Simulation summary

1. MgZn2O3 (space group No. 156), (0001) plane strained biaxially by +3%: GLLB-SC directional harmonic mean hole mass ⟨1/mh*⟩⁻¹ 1.132 m₀
2. CdSnO2 (space group No. 129): rev-vdW-DF2 directional harmonic mean hole mass ⟨1/mh*⟩⁻¹ 0.759 m₀
3. Li2PbGeS4 (space group No. 82): PBEsol directional harmonic mean hole mass ⟨1/mh*⟩⁻¹ 0.920 m₀
4. Sn2HfTiO6 (space group Amm2): PBEsol directional harmonic mean hole mass ⟨1/mh*⟩⁻¹ 0.478 m₀
5. BAl3As4 (space group Amm2), +1.5% biaxial strain in the (100) plane: PBEsol (remark: doubtful: the gap is so narrow that the bands may be inverted) directional harmonic mean hole mass ⟨1/mh*⟩⁻¹ 0.154 m₀
6. TaNbO5 (space group P2/m): PBE (remark: doubtful) directional harmonic mean hole mass ⟨1/mh*⟩⁻¹ 5.491 m₀
7. PbSnO3 (space group No. 99): rev-vdW-DF2 (remark: doubtful) directional harmonic mean hole mass ⟨1/mh*⟩⁻¹ 1.732 m₀
8. HfZrN2O (space group Cm), +4.5% biaxial strain in the (010) plane: LDA directional harmonic mean hole mass ⟨1/mh*⟩⁻¹ 1.175 m₀
9. pyrite-type SnO2 (space group No. 205), 6 GPa: PBEsol+D3 (remark: doubtful) directional harmonic mean hole mass ⟨1/mh*⟩⁻¹ 2.352 m₀
10. In2BP2As (space group No. 44): PBEsol+D3 (remark: doubtful: the gap is so narrow that the bands may be inverted) directional harmonic mean hole mass ⟨1/mh*⟩⁻¹ 0.128 m₀
11. Hf2TeSeS2, 2D sheet, biaxial in-plane strain ε = +0.5%: r2SCAN directional harmonic mean hole mass ⟨1/mh*⟩⁻¹ 0.240 m₀, strain energy Es 0.474 meV/atom, average in-plane stress (tensile positive) 0.437 N/m
12. ZrSe2, 2D sheet: LDA (remark: doubtful: the gap is so narrow that the bands may be inverted) directional harmonic mean hole mass ⟨1/mh*⟩⁻¹ 0.151 m₀